First-principles data

Calculations on HfO2 (polar orthorhombic, No. 29) doped with La and P on 3.12% and 3.12% of the cation sites respectively (at zero stress, single quasirandom Hf30LaPO64 supercell without domain walls, tensor axes: 1 long axis, 3 along P (P = 0 in fluorite)) with DFT (PBEsol) (remark: not checked against measurements) yield a piezoelectric constant e33 of -1.15 C/m², a piezoelectric constant e31 of -1.64 C/m², a piezoelectric constant e32 of -1.32 C/m², a piezoelectric constant e15 of -0.15 C/m² and a piezoelectric constant e24 of 0.69 C/m².
With r2SCAN+rVV10, we obtain for wurtzite-type GaN with chromium substituted on 8.33% of the cation sites (fully relaxed, single Ga44Cr4N48 SQS, single domain) (remark: not checked against measurements; the gap is narrow, which makes responses unsure) a piezoelectric constant e33 of 0.85 C/m², a piezoelectric constant e31 of -0.41 C/m², a piezoelectric constant e15 of -0.24 C/m² and a piezoelectric constant e31,f of a clamped film of -0.65 C/m².